Calculated properties

Task: estimate the HSE06 result for SrPdF6 (space group R-3).
Answer: bulk elastic modulus 9 GPa

Q: What does LDA give for Pb₂GeBr₆ (space group R-3m, #166) (remark: doubtful)?
A: The reciprocal of the direction-averaged inverse hole effective mass is 0.885 m0.

Q: What does PBEsol give for FeCoPd₆ (space group P4/mmm, #123)?
A: The DOS within ~0.2 eV of E_F is 1.329 states/eV per atom, the spin polarization around the Fermi energy is -61.83 %, the G_Hill is 75.13 GPa, the isotropic Young's modulus in the Voigt–Reuss–Hill (VRH) scheme is 200.4 GPa, the second-order elastic constant C11 is 261.0 GPa and the second-order elastic constant C12 is 172.6 GPa.

Q: What does LDA give for GeZrF₆ (space group Cmme, #67) (remark: doubtful)?
A: The reciprocal of the direction-averaged inverse hole effective mass is 1.352 m0.

Task: estimate the r2SCAN-L result for MgPd₃Cu₂ (space group P-3m1, #164) ((10-10)-plane biaxial strain: +4.5%) (remark: doubtful: the k-mesh, or the interpolation on it, may be too coarse).
Answer: DOS within ~0.2 eV of E_F 0.237 states/eV per atom

Task: estimate the LDA result for SbSiSe (space group P4/nmm).
Answer: DOS within ~0.2 eV of E_F 0.579 states/eV per atom

Q: What does HSE12s give for Rh₂CoBi (space group I4/mmm, #139) (120° spiral spin structure)?
A: The theoretical bandgap energy is 0.00 eV.

Q: What does PBEsol give for TlPrS₂ (space group R-3m, #166) (lattice fixed to that of KPrS₂) (remark: doubtful: the run may have ended in a false, metastable or unconverged electronic or spin state)?
A: The DOS within ~0.2 eV of E_F is 2.041 states/eV per atom and the Fermi velocity averaged over the Fermi surface is 0.466 10⁵ m/s.